Computed values

Compound  Space group  System  Theory  Remark  Result  lab value
PbNi6Co  #129  -  r2SCAN  -  calculated E_g 0.00 eV  -
MnGa2O4  P4122  (110) surface  r2SCAN+U  -  surface energy γ 1.21 J/m²  -
HfZr2Se6  P-3m1  -  the study of doping limits (r2SCAN+rVV10, against HSE06's band edges)  -  n-type Fermi-level pinning position below the conduction band edge -1.78 eV  -
CuBaSF  #129  (102) slab  r2SCAN  -  E_vac − E_VBM 3.06 eV  -
Bi4TiSi2O12  I-42d  -  r2SCAN  -  shear modulus 45 GPa; Young's modulus E 106 GPa  -
InCd3LiS5  #6  (001) slab  HSE06, as a correction to r2SCAN+rVV10  -  HSE06 ionization potential of the most stable surface 7.02 eV; HSE06 electron affinity 5.06 eV  -
Nb20GdLi3O32  #1  -  r2SCAN  -  volume 13.2 Å^3/atom  -
V2CuNa2O8  #4  -  r2SCAN+U  -  shear modulus 18 GPa; Young's modulus E 46 GPa  -
GaGd  #63  (010) slab  r2SCAN  -  surface energy γ 0.83 J/m²  -
AlNi2Si3  #164  -  r2SCAN  -  heat of formation -0.32 eV/atom  -
Be4MgTe5  #36  -  HSE06  -  calculated minimum direct energy gap 3.28 eV  -
α-CdSO4  #31  -  r2SCAN+rVV10  -  heat of formation -1.58 eV/atom  formation enthalpy = -933.4 kJ/mol (single crystal, 298 K)
Ca3Pd15Ag2  Cmmm  interstitial B  r2SCAN  -  E_b of one added B atom 1.96 eV; ΔV on adding one B atom 7.8 Å³; change in the cell's net magnetic moment due to a single boron interstitial 0.00 Bohr magnetons  -
GaZn4Ba4Li4K3F24  #160  -  r2SCAN  -  volume 13.1 Å^3/atom  -
ZnCu4Ni  #51  -  r2SCAN  -  shear modulus 62 GPa; Young's modulus E 166 GPa  -
Th7Na6GeF30  #148  (4-1-32) slab  r2SCAN  perhaps lowered by a distortion  surface energy γ 0.61 J/m²  -